{"formula": "Ti(CH3)I3* decomposition to TiI3* + CH3* on an Al-terminated γ-TiAl(110) slab", "xc": "rev-vdW-DF2", "remark": "this method missed its lab check", "intrinsic activation energy of the surface step, from the adsorbed reactant [eV]": 0.52}
{"formula": "process e⁻ + AlH2(NiPr2) → AlH2 + NiPr2⁻ (dissociative attachment, gas phase)", "xc": "PBE0-D3(BJ)//ωB97X-D3(BJ)", "remark": "not checked against measurements", "reaction threshold energy from thermochemistry at 0 K [eV]": 3.13}
{"formula": "transition state of the gas-phase oxidative addition Rh(acac) + N2H4 → Rh(acac)(NH2)2", "case": "triplet path; acac: acetylacetonate", "xc": "ωB97X-D3(BJ)", "absolute value of the imaginary frequency [cm^-1]": 979, "sum of Hirshfeld charges on the atoms of the first reactant [e]": -0.10, "excess of spin-up over spin-down electrons on the first reactant's atoms": 1.47}
{"formula": "H at the Σ9 (221)[1-10] symmetric tilt boundary in face-centred cubic Cu", "case": "at interstitial sites, 2.61 atoms nm⁻² of solute", "xc": "PBEsol + Landauer transport", "remark": "the same calculation in r2SCAN missed its lab check on pure metals' clean boundaries", "solute-induced increase in specific grain boundary resistance [fΩ m²]": 0.029, "AR [fΩ m²]": 0.274, "mean reflection coefficient for electrons [%]": 23.8, "Landauer conductance per unit area [×10¹⁵ S/m²]": 0.8689}
{"formula": "gas-phase reaction InH2Me → InH + CH4", "xc": "transition-state theory on ωB97M(2)//PBE0-D3(BJ)", "remark": "not checked against measurements", "log10 k∞ (s⁻¹) at 200 °C": -13.8, "log10 k∞ (s⁻¹) at 300 °C": -9.0, "log10 k∞ (s⁻¹) at 400 °C": -5.6}
{"formula": "gas-phase dissociative electron attachment e⁻ + MoCpBr → MoCp⁻ + Br", "xc": "CCSD(T)//ωB97X-D3(BJ)", "remark": "not checked against measurements", "reaction threshold energy from thermochemistry at 0 K [eV]": 3.67}
{"formula": "isolated neutral He–Sc diatomic system", "case": "lowest-energy state found, with respect to the isolated atoms", "xc": "scalar-relativistic ωB97M-V", "remark": "not checked against measurements", "interaction energy ΔE_int at 0.25 Å [eV]": 700.4, "interaction energy ΔE_int at 0.3 Å [eV]": 479.8, "interaction energy ΔE_int at 0.35 Å [eV]": 336.2, "interaction energy ΔE_int at 0.4 Å [eV]": 240.7, "interaction energy ΔE_int at 0.45 Å [eV]": 176.1, "interaction energy ΔE_int at 0.5 Å [eV]": 131.9}
{"formula": "silanol-terminated SiO2(101) in the α-cristobalite structure, αOH = 4.9 OH/nm² (single silanols only)", "case": "reaction O-HfCl3* + H2O2 → O-HfCl2(OOH)* + HCl (co-reactant's ligand exchange; following O-H* + HfCl4 → O-HfCl3* + HCl; the grafted Hf is bonded to one O and one OH of the surface), cell cross-section 1.63 nm² parallel to the surface", "xc": "transition-state theory on RPBE//r2SCAN+rVV10", "remark": "r2SCAN+rVV10 missed its lab check on barriers; the products lie above the transition state", "log10 of the rate constant in s⁻¹ from the adsorbed state at 300 °C": 6.8, "log10 of the rate constant in s⁻¹ from the adsorbed state at 400 °C": 7.5}
{"formula": "a single W adatom on bare TiC(100)", "case": "unreacted with the surface", "xc": "r2SCAN+rVV10", "remark": "this method missed its lab check", "energy required to remove the adatom from the surface to vacuum as a free atom [eV]": 5.02}
{"formula": "Si dangling bond (Si₂Ge back-bonds) near the interface of HfO2/SiO2 with Si0.75Ge0.25(001) strained to the Si lattice", "case": "0.4 Å into the Si0.75Ge0.25 from interface 1, the upper (001) face of Si0.75Ge0.25 against SiO2, total charge 0, reaction: Si• + H2 → Si-H + H", "xc": "RPBE + transition-state theory with a kT/h prefactor", "remark": "one path at one site in one model; the released atom ends up bonded, not free; a higher saddle may be missing; the same calculation in HSE06 missed its lab check", "log10(kf/s⁻¹) with zero-point energy correction at 125 °C": -2.9, "log10(kf/s⁻¹) with zero-point energy correction at 400 °C": 3.8}
{"formula": "a-In–Ga–Zn–O with cation ratio In:Ga:Zn = 3:1:1", "case": "O atom (bonded to 3 In; 1.69 Å from the defect) at interstitial H (charge +1; as a hydroxyl; nearest metals In at 2.6 Å, In at 2.6 Å, In at 2.8 Å, In at 2.9 Å and In at 3.1 Å)", "xc": "r2SCAN", "remark": "not checked against measurements; a learned potential made the glass; without the cell's charged background, about 0.2 eV higher per unit of positive charge; with the core hole its sign may differ", "initial-state chemical shift of the O 1s binding energy from its mean in the defect-free film [eV]": 0.10, "ΔEB(O 1s, initial state) with respect to the same site in the defect-free cell [eV]": 0.38}
{"formula": "TiSi2", "sg": "Fddd", "case": "interstitial P, P takes a site of Si and pushes that atom out, under 1 bar of P2, if no compound forms", "xc": "PBEsol on rescaled r2SCAN geometries", "remark": "not checked against measurements; a lower, broken-up form of the interstitial isn't counted", "log₁₀ solubility of P (P/host atomic ratio) at 100 °C": -19.2, "log₁₀ solubility of P (P/host atomic ratio) at 400 °C": -12.4, "log₁₀ solubility of P (P/host atomic ratio) at 800 °C": -9.2}
{"formula": "reaction Co(cyclo[CCHCHCHCH])(Cp)* → Co(Cp)* + cyclo[CCHCHCHCH]* on Co/Si-terminated CoSi(100)", "xc": "optB88-vdW//rev-vdW-DF2", "remark": "the same calculation in rev-vdW-DF2 missed its lab check", "intrinsic activation energy of the surface step, from the adsorbed reactant [eV]": 0.73}
{"formula": "β-silicon nitride", "case": "Sn replacing Si (SnSi), charge-neutral", "xc": "PBEsol (partly with r2SCAN force constants) + T-matrix", "remark": "not checked against measurements; this method makes the pure crystal's conductivity far too high", "phonon-scattering resonance frequency f_res [THz]": 3.8}
{"formula": "gaseous BiF", "case": "name: bismuth monofluoride", "xc": "ωB97X-D3(BJ)", "Bi–F distance [angstrom]": 2.025}
{"formula": "HfO2:(In,Nb) in the polar Pca2₁ phase, on 3.12% and 3.12% of cation sites respectively", "case": "σ = 0, Hf30InNbO64 SQS (one configuration), homogeneous P reversal through Pbcm, O anions traversing the metal planes", "xc": "PBEsol", "remark": "not checked against measurements", "energy barrier to polarisation reversal, ΔEb [meV per formula unit]": 163.6, "end-point energy difference of the switching path (final minus initial) at fixed dopant arrangement [meV per formula unit]": 0.1, "half of the polarisation reversal 2P_s along the c-axis [μC/cm2]": 67.9}
{"formula": "Ni on free-standing 1L h-BN with a V_B under +6% biaxial strain (tensile)", "xc": "RPBE on r2SCAN+rVV10 geometries", "remark": "not checked against measurements; the top is a crossing of two electronic states; leaving the opening costs more", "permeation barrier across the sheet, referenced to the landing site [eV]": 0.09}
{"formula": "aqueous deprotonation reaction [PtCl(H2O)3]⁺ → [PtCl(OH)(H2O)2] + H⁺", "xc": "PBE0-D3(BJ)/SMD//B3LYP-D4 with no outer waters and a literature proton hydration energy", "remark": "the same calculation in ωB97M-V/SMD missed its lab check; the method's mean absolute error on like measurements is 4.1 log units", "dissociation constant (pKa, 25 °C)": 1.4}
{"formula": "a-Al2O3 with a surface OH coverage of 7.2 per nm²", "case": "reaction BuNH2* → BuNH2 at a full inhibitor layer of butylamine (bound by BuNH2 + OH* → C4H10N* + H2O; 3.6 per nm²), cell footprint 1.11 nm²", "xc": "transition-state theory on rev-vdW-DF2//r2SCAN+rVV10", "remark": "r2SCAN+rVV10 missed its lab check on layers' densities and losses; no saddle was found; one patch of a glass that a learned potential made; other bonds change too; the loss may only thin the layer; the slab has a lower form", "log10 of the site-normalized net reaction rate in s⁻¹ at 150 °C, with competing channels neglected": 6.1, "log10 of the site-normalized net reaction rate in s⁻¹ at 250 °C, with competing channels neglected": 8.0, "log10 of the site-normalized net reaction rate in s⁻¹ at 350 °C, with competing channels neglected": 9.3, "log10 of the site-normalized net reaction rate in s⁻¹ at 450 °C, with competing channels neglected": 10.3}
{"formula": "gas-phase reaction SiH3(NSi2H6) + HF → SiH2F(NSi2H6) + H2", "case": "NSi2H6: disilylamido", "xc": "transition-state theory on ωB97M(2)//PBE0-D3(BJ)", "remark": "not checked against measurements; the barrier from the reactants' complex may be much higher", "log10(k′/s⁻¹), with k′ the pseudo-first-order rate constant at 100 Pa co-reactant and 200 °C": -9.6, "log10(k′/s⁻¹), with k′ the pseudo-first-order rate constant at 100 Pa co-reactant and 300 °C": -7.4, "log10(k′/s⁻¹), with k′ the pseudo-first-order rate constant at 100 Pa co-reactant and 400 °C": -5.9}
{"formula": "zinc-blende AlP", "sg": "F-43m", "case": "interstitial Cu, charge +1, no free-carrier scattering", "xc": "PBEsol (partly with r2SCAN force constants) + T-matrix and Boltzmann transport", "remark": "the same calculation in r2SCAN missed its lab check on dopants that give free carriers; the defect's scattering is probably a little low", "defect concentration at which κ_latt(300 K) is 10% below its defect-free value [cm^-3]": 3.2e+18, "defect concentration at which κ_latt(300 K) is 50% below its defect-free value [cm^-3]": 8.3e+19}
{"formula": "AlMo3", "sg": "Pm-3n", "case": "Ni replacing Al (NiAl)", "xc": "r2SCAN + defect scattering theory", "remark": "not checked against measurements", "specific residual resistivity (dilute limit) [μΩ cm per at.%]": 14.5}
{"formula": "pristine RuAl (110) facet", "case": "C atom (bonded to H and 2 C, and to 2 Ru of the surface; one of 2 alike) of intact adsorbed MgCp2, surface coverage 1.00 nm⁻²", "xc": "RPBE ΔSCF on r2SCAN+rVV10 geometries", "remark": "not checked against measurements; partly dissociated, with a bond stretched by over 18%; at best metastable, as a reacted form is lower", "core-level C 1s binding-energy shift (relative to C bonded to H, 2 C and Mg in gaseous MgCp2, after adding the adsorbate-free surface's work function) [eV]": -0.67}
{"formula": "interstitial O2 in a-Ga2O3", "xc": "DD-PBE0", "remark": "a learned potential made the glass; not checked against measurements, and a related check on crystals missed", "s.d. of the 0/-2 charge transition level (CTL) among sites beside voids [eV]": 0.25, "s.d. of the 0/-1 charge transition level (CTL) among sites beside voids [eV]": 0.43, "s.d. of the -1/-2 charge transition level (CTL) among sites beside voids [eV]": 0.38}
{"formula": "fluorinated bixbyite In2O3(111) with 3.4 μ-F per nm², after each of 3.4 O per nm² was exchanged for 2 F", "case": "reaction O(surface) + F2(g) → 2 F(surface) + 1/2 O2(g), simulation cell with a 1.78 nm² cross-section parallel to the surface", "xc": "RPBE//r2SCAN+rVV10", "remark": "not checked against measurements; a rebuilt layer, which a real surface needn't reach", "mean energy of reaction for building up this coverage from zero [eV]": -3.82}
{"formula": "4H-SiC (P63mc) with a substitutional Sb concentration of 1.3×10²¹/cm³ (2.78% of C lattice sites)", "case": "neutral dopant in a periodic supercell, hexagonal site with 4 Si neighbors, undoped r2SCAN lattice parameters, 3m site symmetry, without SOC", "xc": "TASK on r2SCAN geometries", "remark": "not checked against measurements; another form is close in energy, and other methods may prefer it", "ΔEC on doping (host-core aligned) [eV]": -0.227, "remaining spectral weight at the bottom of the conduction band [%]": 91, "fraction of the conduction band edge state on antimony [%]": 5.6}
{"formula": "AlN:Er (33.3 cat%), layered hexagonal structure with the layers fixed flat", "case": "zero stress, one Al32Er16N48 special quasirandom structure (SQS)", "xc": "r2SCAN", "remark": "not checked against measurements", "a lattice parameter [angstrom]": 3.513, "lattice constant c [angstrom]": 4.536}
{"formula": "an O vacancy with added 2 H near the interface of amorphous SiO2 on amorphous InGaZnO4", "case": "0.8 Å into the amorphous InGaZnO4 from interface 1", "xc": "r2SCAN", "remark": "one site in one model; one charge is only metastable; the passivant doesn't stay bonded at the defect; includes a wider rearrangement of the stack; an unsure charge correction; its depth differs with its charge; the same calculation in HSE06 missed its lab check", "(+4/+3) charge transition level above the VBM of amorphous InGaZnO4 [eV]": 3.38, "(+4/+2) charge transition level above the VBM of amorphous InGaZnO4 [eV]": 1.75}
{"formula": "sinoite (disilicon dinitride oxide)", "case": "Zn replacing Si (ZnSi), charge 0, spin 1, about C1 symmetry, nucleus: Si with 1 O at 1.61 Å and 3 N at 1.71 to 1.73 Å, 1.73 Å from the atom with the most spin", "xc": "HSE06", "remark": "the isotropic part lacks core polarization", "²⁹Si isotropic hyperfine coupling constant [MHz]": 15.6, "²⁹Si dipolar hyperfine coupling T (A∥ = a_iso + 2T) [MHz]": 0.18}
{"formula": "the reaction CH2CO* → CH2C* + O* on Rh(211)", "xc": "harmonic transition-state theory on RPBE//rev-vdW-DF2", "decadic logarithm of the forward rate coefficient in s⁻¹ at 200 °C": 7.1, "decadic logarithm of the forward rate coefficient in s⁻¹ at 300 °C": 8.1, "decadic logarithm of the forward rate coefficient in s⁻¹ at 400 °C": 8.9, "common logarithm of the rate constant of the back reaction in s⁻¹ per site, at 300 °C and unit coverages": 3.9, "log10 of the reactive sticking coefficient at 300 °C": -2.4}
{"formula": "a-In–Ga–Zn–O with cation ratio In:Ga:Zn = 1:1:2", "case": "H atom (of a hydroxyl; nearest O at 0.966 and 2.61 Å; its O has Ga at 1.88 Å (which has 4 O), In at 2.15 Å (4 O)) at interstitial H (charge -1; as a hydroxyl; nearest metals Ga at 2.4 Å, In at 2.6 Å, Zn at 2.9 Å, Ga at 3.1 Å and Ga at 3.3 Å)", "xc": "LAK on r2SCAN geometries", "remark": "such values missed their lab check, which had only other elements; a learned potential made the glass; metals trap two of the electrons, and in HSE06 such forms are almost never as stable as charge +1; includes a lasting rearrangement of the glass", "nuclear quadrupole coupling constant C_Q of ²H [MHz]": 0.299, "quadrupolar asymmetry": 0.07}
{"formula": "bulk Ge (Fd-3m) containing C_Ge defects at a site fraction of 0.781% (3.4×10²⁰ cm⁻³)", "case": "periodically doped with neutral impurities, r2SCAN cell parameters from before doping, excluding SOC, CB edge read at the L point", "xc": "TASK on r2SCAN geometries", "remark": "not checked against measurements", "energy of the zone-centre electron valley measured from the conduction-band edge, without doping [eV]": -0.077, "shift of the Γ-point conduction band valley relative to EC after doping [eV]": -0.084, "conduction valley offset ΔEΔ from the band edge at k/kX = 0.81 in the undoped crystal [eV]": 0.439, "doped-minus-undoped energy of the conduction valley at fraction 0.81 along Γ–X, each referenced to its own band edge [eV]": -0.009}